First-principles data

NaY(BH4)4 [C2221] | r2SCAN shifted to the HSE06 gap | direct optical absorption onset E_onset at 1 μm⁻¹ 7.37 eV | computed absorption onset energy minus bandgap 0.14 eV | direct optical absorption onset E_onset at 10 μm⁻¹ 7.55 eV | optical absorption coefficient for vertical transitions at a wavelength of 589 nm 0.00 per μm | ideal PCE at 0.5 μm absorber thickness (direct transitions only) 0.0 %